{"formula": "amorphous InGaZnO4 cooled from the melt at 270 K/ps", "case": "O atom (bonded to 2 In and 2 Zn; 1.71 Å from the defect) at an O vacancy (charge +2; the missing O was bonded to 3 In and 1 Zn; nearest metals In at 1.8 Å, Zn at 2.2 Å, In at 2.4 Å, In at 2.6 Å and Zn at 3.3 Å)", "xc": "LAK on r2SCAN geometries", "remark": "such values missed their lab check; a learned potential made the glass; includes a lasting rearrangement of the glass", "nuclear quadrupole coupling constant C_Q of ¹⁷O [MHz]": 3.03}